amorphous SiO2 with 4.1 OH per nm², reaction O-H* + O-POCl2* → (O)2POCl* + HCl (later ligand exchange; following O-H* + POCl3 → O-POCl2* + HCl; the grafted P is bonded to one O of the surface), 1.45 nm² cell by HSE06-D3(BJ)//r2SCAN+rVV10 (remark: r2SCAN+rVV10 missed its lab check on barriers; one patch of a glass that a learned potential made) => ΔE‡ 2.00 eV, reverse barrier from the adsorbed products 1.96 eV
Ge(111):H with one H per top Ge, etch step (*Ge)3Ge(OCH3) + HCl(g) → (*Ge)2GeCl(OCH3) + *GeH (HCl breaking the Ge-Ge back bond), 1.25 nm² cell by rev-vdW-DF2//r2SCAN+rVV10 (remark: r2SCAN+rVV10 missed its lab check on barriers) => energy barrier from the adsorbed state 1.82 eV, transition state energy with respect to the separated reactants 1.39 eV, reverse barrier 1.17 eV
β-Si₃N₄(0001) surface with 6.0 NH₂/nm² and 6.0 NH/nm², reaction Si-N-H* + TaCl5 → Si-N-TaCl4* + HCl (next cycle's ligand exchange; following N-H* + SiCl4 → N-SiCl3* + HCl and then N-SiCl3* + NH3 → N-SiCl2(NH2)* + HCl and then N-SiCl2(NH2)* + NH3 → N-SiCl(NH2)2* + HCl and then N-SiCl(NH2)2* + NH3 → N-Si(NH2)3* + HCl; the grafted Si is bonded to one NH of the surface), 1.50 nm² cell by r2SCAN+rVV10 (remark: this method missed its lab check on barriers; a higher saddle may lie on the way) => reaction barrier with respect to the adsorbed initial state 1.05 eV, TS energy relative to isolated reactants -0.80 eV, reverse energy barrier starting from an intermediate 0.41 eV, overall barrier height including desorption, max(E_j − E_i) over all states i and later states j 1.19 eV